Calculated properties

ωB97M-V/C-PCM//B3LYP-D4 run on Si(SiH₃)(OH)₂-H + CH3COOOH + HF reaction in water oxidizing the Si-H bond (silicon cluster model), 3 further explicit waters, etchant at 1 mol/L, its parts already together, multistep oxidation (remark: this method missed its lab check) finished: Gibbs energy of the reactant complex relative to the separated reactants (25 °C) = 13.8 kJ/mol, Gibbs energy of the first transition state relative to the separated reactants (Si-O forms and 3 H transfers, 25 °C) = 62.4 kJ/mol, Gibbs energy of the intermediate relative to the separated reactants (adduct, 25 °C) = 44.5 kJ/mol, Gibbs energy of the second transition state relative to the separated reactants (H-O forms, Si-H breaks, O-O breaks and 4 H transfers, 25 °C) = 108.9 kJ/mol, Gibbs energy of the product complex relative to the separated reactants (25 °C) = -461.3 kJ/mol
PBEsol on rescaled r2SCAN geometries run on Os₂Al₃ intermetallic (I4/mmm, #139), free-standing 1.76 nm thick (110) film, 8 atomic layers, 300 K, current along [1-1-1] (remark: not checked against measurements) finished: ballistic conductance per width = 8.36 G₀/nm, ballistic conductance per cross-sectional area = 0.369 ×10¹⁵ S/m², ratio to the bulk's ballistic conductance per area = 1.19, ratio to the bulk's conductivity (at the same constant relaxation time) = 0.768
ωB97M-V//ωB97X-D3(BJ) run on gas-phase protolysis Ta((CH3)3CN)(N(CH3)2)3 + (CH3)2NNH2 → Ta(CH3N(CH3)NH)((CH3)3CN)(N(CH3)2)2 + HN(CH3)2 (remark: this method missed its lab check on activation energies) finished: activation enthalpy at 298 K (from separated reactants, singlet path) = 11.7 kJ/mol
r2SCAN on HSE06 geometries run on sinoite (Si₂N₂O), complex formed by an Al substitutional on Si and a F substitutional on O, charge -1, spin 1/2, about C1 symmetry (remark: this charge is never the stable one) finished: net spin on all the Al atoms = 0.12 electrons, net spin on all the F atoms = 0.15 electrons, net spin on all the N atoms = 0.22 electrons, net spin on all the O atoms = 0.03 electrons, net spin on all the Si atoms = 0.47 electrons
r2SCAN meta-GGA run on an O vacancy with added H near the interface of SiO2 on Si0.75Ge0.25(001) strained to Si, 1.8 Å into the amorphous SiO2 from interface 1 (remark: one site in one model; its depth differs with its charge; not checked against measurements) finished: binding energy (positive if bound) relative to interstitial H 5.4 Å into the amorphous SiO2 (Fermi level at mid-gap of Si0.75Ge0.25) = 1.28 eV, binding energy (positive if bound) relative to interstitial H 5.4 Å into the amorphous SiO2 (Fermi level at the CBM of Si0.75Ge0.25) = 1.03 eV
r2SCAN-D4//ωB97X-D3(BJ) run on the gas-phase oxidative addition IrCp + CH3CH2I → Ir(C2H5)CpI (remark: the same calculation in ωB97M-V missed its lab check on transition metals' reaction enthalpies; strong spin-orbit coupling is left out) finished: reaction enthalpy at 298 K = -386.5 kJ/mol
r2SCAN on HSE06 geometries run on ferroelectric orthorhombic HfO₂, W substitutional on Hf, charge -2, spin 1, about C1 symmetry (remark: this charge is never the stable one; the electron may be partly the host's own) finished: net spin on all the Hf atoms = 0.07 electrons, net spin on all the O atoms = 0.42 electrons, net spin on all the W atoms = 1.50 electrons
TASK on r2SCAN geometries run on cerium-doped anatase TiO₂ (I41/amd), 1.56% Ti-site substitution, 4.6×10²⁰ cm⁻³, periodic array of neutral dopants, at the undoped r2SCAN lattice, no spin-orbit coupling (remark: the same calculation in HSE06 missed its lab check) finished: calculated change in the band gap on doping (between the host-like band edges) = 0.024 eV